A neutral V_Si center (next to 4 Ge) in orthorhombic Si6CGe5 [C222] (24-atom supercell) was studied in DFT-PBEsol, where its mean outward shift of the defect site's first shell of neighbours equals -0.296 Å and its largest shift of a host atom equals 0.453 Å. A neutral V_Zr center (3-fold site) in triclinic Zr5S2 (zirconium sulfide) [P-1] (28-atom supercell) was studied in DFT-r2SCAN, where its mean outward shift of the defect site's first shell of neighbours equals 0.008 Å and its largest shift of a host atom equals 0.229 Å. A neutral Zr vacancy (site 3 of 3) in HfZr5C5 [P-1] (33-atom cell) was studied in DFT-r2SCAN, where its mean outward shift of the defect site's first shell of neighbours equals 0.144 Å and its largest shift of a host atom equals 0.178 Å. Within DFT-r2SCAN, a neutral V_Zn center (site 1 of 5) in monoclinic ordered Mg0.125Zn0.875O [Cm] (32-atom supercell) is found to have a mean outward shift of the defect site's first shell of neighbours of 0.199 Å and a largest shift of a host atom of 0.213 Å. A neutral V_Zn center (site 5 of 6) in monoclinic Zn3CdS2Te2 [Cm] (32-atom supercell) was studied in DFT-PBEsol, where its mean outward shift of the defect site's first shell of neighbours equals -0.195 Å and its largest shift of a host atom equals 0.462 Å. A neutral Si-on-Cu antisite (next to 6 Cu and 6 Si) in Cu3Si2 [R-3m] (35-atom cell) was studied in DFT-r2SCAN, where its mean outward shift of the defect site's first shell of neighbours equals 0.043 Å and its largest shift of a host atom equals 0.075 Å. A neutral Au_La center in tetragonal LaCuAuGe2 (lanthanum copper gold germanide) [I-4m2] (25-atom supercell) was studied in DFT-r2SCAN, where its mean outward shift of the defect site's first shell of neighbours equals 0.000 Å and its largest shift of a host atom equals 0.338 Å. A neutral Al vacancy (site 3 of 3) in TaCo6Al5 [Cmmm] (36-atom cell) was studied in DFT-PBEsol, where its mean outward shift of the defect site's first shell of neighbours equals -0.002 Å and its largest shift of a host atom equals 0.039 Å. A neutral Sc-on-Pd antisite (next to 3 Mg, 6 Pd, 4 Sc and 1 Sn) in MgSc2Pd4Sn [R-3m] (32-atom cell) was studied in DFT-r2SCAN, where its mean outward shift of the defect site's first shell of neighbours equals 0.022 Å and its largest shift of a host atom equals 0.267 Å. Within DFT-r2SCAN, a neutral V_Al center in tetragonal Pd-Al compound Pd3Al [P4/mbm] (32-atom supercell) is found to have a mean outward shift of the defect site's first shell of neighbours of -0.030 Å and a largest shift of a host atom of 0.108 Å. A neutral Ga vacancy in Y2GaSi2 [P4/mbm] (30-atom cell) was studied in DFT-r2SCAN, where its mean outward shift of the defect site's first shell of neighbours equals 0.002 Å and its largest shift of a host atom equals 0.149 Å. A neutral Al vacancy (next to 6 Al and 6 Ti) in Ti3TaAl2N2 [P3m1] (32-atom cell) was studied in DFT-r2SCAN, where its mean outward shift of the defect site's first shell of neighbours equals -0.008 Å and its largest shift of a host atom equals 0.063 Å. A neutral In-on-Pd antisite in Sc4Pd2CuIn [R-3m] (32-atom cell) was studied in DFT-r2SCAN (remark: doubtful: the result may have an error that comes from the set-up or the analysis), where its mean outward shift of the defect site's first shell of neighbours equals 0.035 Å. A neutral Sn_Bi center in monoclinic BiSn2SbSe5 [Cm] (36-atom supercell) was studied in DFT-r2SCAN, where its mean outward shift of the defect site's first shell of neighbours equals 0.028 Å and its largest shift of a host atom equals 0.164 Å. Within DFT-HSE06, a neutral V_Br center in monoclinic RbGeFBr2 [P2_1/m] (40-atom supercell) is found to have a mean outward shift of the defect site's first shell of neighbours of -0.359 Å and a largest shift of a host atom of 0.397 Å. A neutral Al vacancy in Sr2HfAlO6 [Fm-3m] (40-atom cell) was studied in DFT-r2SCAN, where its mean outward shift of the defect site's first shell of neighbours equals 0.075 Å and its largest shift of a host atom equals 0.100 Å. Within DFT-r2SCAN, a neutral V_Ru center in cubic Ta-Ru-Fe compound TaRu2Fe [Fm-3m] (32-atom supercell) is found to have a mean outward shift of the defect site's first shell of neighbours of -0.061 Å and a largest shift of a host atom of 0.070 Å. A neutral V_C center in trigonal HfSrB2C2 [P-3m1] (24-atom supercell) was studied in DFT-r2SCAN, where its mean outward shift of the defect site's first shell of neighbours equals 0.112 Å and its largest shift of a host atom equals 0.119 Å. Within DFT-r2SCAN, a neutral V_Ga center in rhombohedral InGaAl2P4 (indium gallium aluminum phosphide) [R3m] (32-atom supercell) is found to have a mean outward shift of the defect site's first shell of neighbours of 0.018 Å and a largest shift of a host atom of 0.051 Å. A neutral Te_Pt center in trigonal Pd2PtTe3Se3 [P3m1] (36-atom supercell) was studied in DFT-r2SCAN, where its mean outward shift of the defect site's first shell of neighbours equals 0.248 Å and its largest shift of a host atom equals 0.312 Å. A neutral V_Al center (site 5 of 5) in tetragonal Ti-Ta-Co-Al compound Ti3TaCoAl5 [P4mm] (40-atom supercell) was studied in DFT-r2SCAN, where its mean outward shift of the defect site's first shell of neighbours equals -0.005 Å and its largest shift of a host atom equals 0.048 Å. A neutral V_Fe center in tetragonal Cr-Fe-Co compound CrFeCo2 [P4/mmm] (32-atom supercell) was studied in DFT-r2SCAN (remark: doubtful: the run may have ended in a false, metastable or unconverged electronic or spin state), where its mean outward shift of the defect site's first shell of neighbours equals -0.106 Å and its largest shift of a host atom equals 0.489 Å. Within DFT-r2SCAN, a neutral V_Ta center in tetragonal Ta-Nb-Ir compound Ta2NbIr [P4_2/mmc] (32-atom supercell) is found to have a mean outward shift of the defect site's first shell of neighbours of -0.031 Å and a largest shift of a host atom of 0.200 Å. Within DFT-r2SCAN, neutral antisite Te on the Au sublattice in AuCo2Te4 [I41/amd, tetragonal] (calculated in a cell of 28 atoms) is found to have a mean outward shift of the defect site's first shell of neighbours of 0.195 Å and a largest shift of a host atom of 0.199 Å. Within DFT-r2SCAN, a neutral V_Ti center (next to 6 Ti and 8 W) in orthorhombic Ti-W compound TiW [Pmmn] (32-atom supercell) is found to have a mean outward shift of the defect site's first shell of neighbours of -0.049 Å and a largest shift of a host atom of 0.154 Å. A neutral V_O center (site 3 of 3) in rhombohedral Mg3Zn4O7 (magnesium zinc oxide) [R3] (28-atom supercell) was studied in DFT-r2SCAN, where its mean outward shift of the defect site's first shell of neighbours equals -0.104 Å and its largest shift of a host atom equals 0.261 Å. A neutral V_S center (next to 3 Cd and 1 Mg) in trigonal ordered Mg0.5Cd0.5S [P3m1] (32-atom supercell) was studied in DFT-r2SCAN, where its mean outward shift of the defect site's first shell of neighbours equals -0.123 Å and its largest shift of a host atom equals 0.864 Å. A neutral In vacancy (site 7 of 7) in In7AsSb6 [R3m] (42-atom cell) was studied in DFT-r2SCAN, where its mean outward shift of the defect site's first shell of neighbours equals -0.363 Å and its largest shift of a host atom equals 0.374 Å. A neutral Mg-on-Bi antisite in Mg4Bi3 [I-43d] (28-atom cell) was studied in DFT-r2SCAN, where its mean outward shift of the defect site's first shell of neighbours equals 0.206 Å and its largest shift of a host atom equals 0.257 Å. A neutral Pt_Zr center in hexagonal Zr-Ti-Pt compound Zr3Ti2Pt3 [P6_3/mcm] (32-atom supercell) was studied in DFT-r2SCAN, where its mean outward shift of the defect site's first shell of neighbours equals 0.068 Å and its largest shift of a host atom equals 0.169 Å. Within DFT-r2SCAN, a neutral V_O center (site 1 of 2) in triclinic SrYO (strontium yttrium oxide) [P-1] (36-atom supercell) is found to have a mean outward shift of the defect site's first shell of neighbours of 0.042 Å and a largest shift of a host atom of 0.055 Å. Within DFT-r2SCAN, a neutral V_Rh center in tetragonal Ba3Rh2O7 (barium rhodium oxide) [I4/mmm] (24-atom supercell) is found to have a mean outward shift of the defect site's first shell of neighbours of 0.171 Å and a largest shift of a host atom of 0.338 Å.